Task: estimate the HSE06-D3//r²SCAN+rVV10 result for InBr3 adsorbed on α-cristobalite SiO2(101) with 4.9 × 10¹⁴ single silanols per cm² (molecularly adsorbed at 0.61 per nm²) (remark: the same calculation in r2SCAN+rVV10 missed its lab check; counts from the monomer, though the vapour can be largely dimers).
Answer: E_ads (negative for stable adsorption) -1.33 eV

Q: What does r2SCAN give for an O atom (bonded to 3 In and 1 Ga; 3.36 Å from the defect) at an O vacancy (charge +2; the missing O was bonded to 1 In, 1 Ga and 1 Zn; nearest metals In at 2.1 Å, Ga at 2.3 Å, Zn at 2.4 Å, In at 3.0 Å and In at 3.4 Å) in amorphous-phase InGaZnO4 (remark: not checked against measurements; a learned potential made the glass; without the cell's charged background, about 0.2 eV higher per unit of positive charge; with the core hole its sign may differ)?
A: The initial-state O 1s core-level shift (CLS) from the mean O binding energy in the defect-free film is 0.27 eV and the change in the atom's initial-state O 1s binding energy on introducing the defect is 0.26 eV.